At the RPBE//rev-vdW-DF2 level, Al(CH₃)₃F_ads + MoF₅_ads → Al(CH₃)₂F_ads + Mo(CH₃)F₅_ads over Mo(321) (remark: a bond is so stretched that an adsorbate may be little more than its pieces; the barrier may be far too high, as the path may not begin at the reactant's lowest pose; only an estimate, as no saddle converged) shows a transition-state energy relative to the separately adsorbed reactants of 1.58 eV.

According to rev-vdW-DF2, the surface reaction CH₃CH(ads) + O(ads) → CH₂CH(ads) + OH(ads) on Ru(0001) (remark: this method missed its lab check) has a transition-state energy relative to the separately adsorbed reactants of 1.37 eV.